Calculated properties

As7Ga2In5 (Cm, monoclinic) was studied in r2SCAN+D3(BJ)-ATM, where its calculated occupied-unoccupied gap equals 0.046 eV.
Within PBEsol+D3(BJ), an In(Cd) center (site 2 of 4) in ordered CdS0.75Te0.25 (Pm, monoclinic) (1 in every 16 substituted) is found to have a calculated occupied-unoccupied gap of 0.000 eV.
Within GW (G₀W₀@r2SCAN), a P(C) center (next to 1 H) in ZnC4H2O4 (C2/c, monoclinic) (with 12.5% phosphorus) is found to have a calculated occupied-unoccupied gap of 3.393 eV.
Within DFT-PBEsol, a neutral As(Hf) center in As2CoHfY (P63mc, hexagonal) (supercell of 30 atoms) is found to have a calculated occupied-unoccupied gap of 0.000 eV.